Simulation summary

Ba5Sc6O14 in Cmc21, Ca on Sc's site
functional: the study of a defect (r2SCAN, against HSE06's band edges)
defect formation energy at mid-gap under the most favorable growth conditions: 0.45 eV

Cu2GaAlS4 in I-4, interstitial O
functional: the study of a defect (r2SCAN, against HSE06's band edges)
defect formation energy at mid-gap under the most favorable growth conditions: 2.63 eV
interstitial E<sub>f</sub> at E<sub>F</sub> = E<sub>g</sub>/2 (elemental chemical potential): -0.73 eV

CdI2-type SiS2 in P-3m1, Fe on Si's site
functional: the study of a defect (r2SCAN+rVV10, against HSE06's band edges)
defect formation energy at mid-gap under the most favorable growth conditions: 0.48 eV

La<sub>3</sub>ScO<sub>6</sub> in R-3, No. 148, Mg at an interstitial site (Mg<sub>i</sub>)
functional: the study of a defect (r2SCAN, against HSE06's band edges)
defect formation energy at mid-gap under the most favorable growth conditions: -0.99 eV
interstitial E<sub>f</sub> at E<sub>F</sub> = E<sub>g</sub>/2 (elemental chemical potential): -1.06 eV